First-principles data

[DD-r2SCAN] 4H-SiC (space group P63mc), C on Si's site next to F on C's site, on the hexagonal site of Si and the quasi-cubic site of C, net spin 0 μB at charge +3 and 1 μB at charge +2, in a metastable form at charge +3 (remark: such values missed their lab check): Franck–Condon energy EFC in final charge state +3, from the ground-state geometry of initial charge state +2 = 0.39 eV, Huang–Rhys factor S for relaxation in charge state +3 from the geometry of charge state +2 = 4.6, effective phonon frequency ħΩ for charge state +3 in the +3/+2 configuration coordinate diagram = 80 meV, Franck–Condon energy EFC in final charge state +2, from the ground-state geometry of initial charge state +3 = 0.37 eV, Huang–Rhys factor S for relaxation in charge state +2 from the geometry of charge state +3 = 4.4, effective phonon frequency ħΩ for charge state +2 in the +3/+2 configuration coordinate diagram = 77 meV
[r²SCAN] hexagonal GaN, pair made of a N vacancy defect and P substituting for N, spin-polarized, total moment 1 μB at charge state 0 and 0 μB at charge state -1 (remark: such values missed their lab check): Franck–Condon energy EFC in final charge state 0, from the ground-state geometry of initial charge state -1 = 0.65 eV, Huang–Rhys factor S for relaxation in charge state 0 from the geometry of charge state -1 = 22, effective phonon frequency ħΩ for charge state 0 in the 0/-1 configuration coordinate diagram = 25 meV, Franck–Condon energy EFC in final charge state -1, from the ground-state geometry of initial charge state 0 = 0.63 eV, Huang–Rhys factor S for relaxation in charge state -1 from the geometry of charge state 0 = 19, effective phonon frequency ħΩ for charge state -1 in the 0/-1 configuration coordinate diagram = 28 meV
[r²SCAN] alpha-quartz SiO2, pair made of F substituting for O and C substituting for Si, overall spin moment 1 μB when the defect charge is 0, 0 μB when it is -1, metastable arrangement when it is -1 (remark: it has rearranged away from the named sites; such values missed their lab check): Franck–Condon energy EFC in final charge state 0, from the ground-state geometry of initial charge state -1 = 1.99 eV, Huang–Rhys factor S for relaxation in charge state 0 from the geometry of charge state -1 = 39, effective phonon frequency ħΩ for charge state 0 in the 0/-1 configuration coordinate diagram = 45 meV, Franck–Condon energy EFC in final charge state -1, from the ground-state geometry of initial charge state 0 = 1.72 eV, Huang–Rhys factor S for relaxation in charge state -1 from the geometry of charge state 0 = 31, effective phonon frequency ħΩ for charge state -1 in the 0/-1 configuration coordinate diagram = 49 meV
[HISS] diamond cubic Si (space group Fd-3m, cubic), pair made of an O interstitial defect and a N interstitial defect, spin-polarized, total moment 0 μB at charge state +1 and 1 μB at charge state 0 (remark: one charge is never the lowest (negative U); such values missed their lab check): Franck–Condon energy EFC in final charge state +1, from the ground-state geometry of initial charge state 0 = 0.87 eV
[DD-r2SCAN] baddeleyite-type HfO2, pair made of an O self-interstitial and a H interstitial defect, overall spin moment 0 μB when the defect charge is +1, 1 μB when it is 0, metastable arrangement when it is 0 (remark: a lower electronic state was found; one charge is never the lowest (negative U); such values missed their lab check): Franck–Condon energy EFC in final charge state +1, from the ground-state geometry of initial charge state 0 = 2.89 eV, Huang–Rhys factor S for relaxation in charge state +1 from the geometry of charge state 0 = 59, effective phonon frequency ħΩ for charge state +1 in the +1/0 configuration coordinate diagram = 47 meV, effective phonon frequency ħΩ for charge state 0 in the +1/0 configuration coordinate diagram = 33 meV
[HISS] anatase (TiO2), Cr substituting for Ti, spin-polarized, total moment 1 μB at charge state +3 and 2 μB at charge state +2 (remark: the same atoms are lower as another defect; the spin is unsure; such values missed their lab check): Franck–Condon energy EFC in final charge state +3, from the ground-state geometry of initial charge state +2 = 1.15 eV, Huang–Rhys factor S for relaxation in charge state +3 from the geometry of charge state +2 = 29, effective phonon frequency ħΩ for charge state +3 in the +3/+2 configuration coordinate diagram = 35 meV, Franck–Condon energy EFC in final charge state +2, from the ground-state geometry of initial charge state +3 = 1.40 eV, Huang–Rhys factor S for relaxation in charge state +2 from the geometry of charge state +3 = 38, effective phonon frequency ħΩ for charge state +2 in the +3/+2 configuration coordinate diagram = 32 meV